DFT results

| compound | space group | system | functional | remark | result |
|---|---|---|---|---|---|
| (0001)-oriented V3C2 surface | R-3c, no. 167 | thickness t = 9.1 Å | r²SCAN | - | work function φ 5.17 eV |
| Ti5C2N3 | Immm, no. 71 | - | WC | - | density of states within about 0.4 eV of the Fermi energy 0.337 states/eV per atom |
| (100)-oriented ordered Mg0.5Hg0.25Zn0.25S surface | I-42m, no. 121 | thickness t = 11.3 Å | PBEsol | - | ionization energy 5.85 eV |
| TaSn2S4Se2 | P-3m1, no. 164 | - | LDA | - | density of states within about 0.4 eV of the Fermi energy 0.259 states/eV per atom |
| Y2Cu2Ga | Immm | (100) surface, 4.1 Å film | r²SCAN | - | surface formation energy 1.34 J m-2 |
| ordered MoS1.5Te0.5 | C2/m, no. 12 | sheet, 2 layers thick | r2SCAN+D3(BJ)-ATM | - | electron affinity (EA) 4.80 eV |
| Cs2TiF4Cl2 | C2/m, no. 12 | - | PBEsol | - | formation energy from the elements -2.84 eV atom⁻¹ |
| CaZnSn | F-43m | neutral Ca-on-Sn antisite, 24-atom cell | r²SCAN | - | density of states within about 0.4 eV of the Fermi energy 0.277 states/eV per atom |
| K2AuI3Br2 | P-1, no. 2 | - | HSE06 | - | mass density 4.139 g/cc; average nearest-neighbour interatomic distance 2.890 Å; lattice constant a 6.684 Å; cell length b 7.321 Å; cell parameter along the c axis 7.938 Å; avg. NN distance (I) 2.950 Å |
| SrTa2V2O11 | Cm, no. 8 | Re replacing Ta (site 2 of 2), sublattice concentration 1/4 | r2SCAN+rVV10 | - | net magnetic moment of the simulation cell (spin only) 2 Bohr magnetons; highest spin moment of any atom 0.883 Bohr magnetons |
| (001)-oriented Hf2ZrNi surface | Pnma, no. 62 | thickness t = 8.6 Å | r²SCAN | - | calculated band gap 0.00 eV |
| Zr2VAl3 | R-3m, no. 166 | neutral vacant Al site, cell size N_atoms = 24 | r²SCAN | - | density of states within about 0.4 eV of the Fermi energy 0.861 states/eV per atom |
| (110)-oriented TiMo2Al surface | F-43m, no. 216 | thickness t = 8.8 Å | vdW-DF-cx | - | density of states within about 0.2 eV of the Fermi energy 0.747 states/eV per atom |
| Ba2MgAu6Al | R-3m, no. 166 | Sr replacing Ba, sublattice concentration 1/6 | MACE-MPA-0 (machine-learned potential) | - | ΔE_sub 0.21 eV |
| Sc3NO3 | P2_1/m, no. 11 | Cl replacing O (site 3 of 3), sublattice concentration 1/12 | HSE06 | doubtful: it includes the strain energy of another functional's geometry | ΔE_sub 5.03 eV |
| Y6BiO12 | R-3, no. 148 | - | r2SCAN+SOC | - | density of states within about 0.4 eV of the Fermi energy 0.591 states/eV per atom |
| (010)-oriented ordered Cd0.6Hg0.4Se0.4Te0.6 surface | Cm, no. 8 | thickness t = 6.7 Å | SCAN+rVV10 | - | electron affinity (EA) 4.21 eV |
| ZnCd4Se4S | I-4 | - | PET-MAD-S 1.6 (machine-learned potential) | - | elastic tensor component C44 25.97 GPa; maximum zone-centre vibrational frequency of the computational cell 267.3 cm⁻¹; formation energy referenced to the I-4 phases of ZnCd4Se5 and ZnCd4S5 2.031 meV atom⁻¹; Poisson's ratio (Hill) 0.349; longitudinal sound velocity vl (polycrystalline) 3.789 km s⁻¹; aggregate shear-wave velocity VS 1.826 km s⁻¹ |
| (001)-oriented VOF surface | P4_12_12, no. 92 | thickness t = 4.6 Å | r2SCAN+D3(BJ)-ATM | - | highest spin moment of any atom 1.730 Bohr magnetons |
| Ba2SrPb2Nb4O15 | P3m1, no. 156 | - | r²SCAN | - | harmonic mean of the directional hole effective masses 1.765 mₑ |
| Zr2PtPdAl2 | P-6m2, no. 187 | - | TM | - | density of states within about 0.4 eV of the Fermi energy 0.647 states/eV per atom |
| (111)-oriented Ti3Sb surface | Pm-3m, no. 221 | thickness t = 4.7 Å | PBEsol | - | density of states within about 0.2 eV of the Fermi energy 1.568 states/eV per atom |
| Ta2CoAl3 | R-3m, no. 166 | neutral vacant Co site, cell size N_atoms = 24 | r²SCAN | - | density of states within about 0.4 eV of the Fermi energy 0.741 states/eV per atom |
| CrSb3S8 | R-3m, no. 166 | sheet, 2 layers thick | rev-vdW-DF2 | - | density of states within about 0.2 eV of the Fermi energy 0.299 states/eV per atom; DOS spin polarization near EF -4.70 %; highest spin moment of any atom 2.197 Bohr magnetons |